Simulation summary

We ran a second structure type on NaSrP (P4/nmm) (type: half-Heusler) and found that its relative change in volume on going to the half-Heusler phase is 13.1 % and its ΔE<sub>g</sub>^DFT (initial phase → half-Heusler) is 0.46 eV.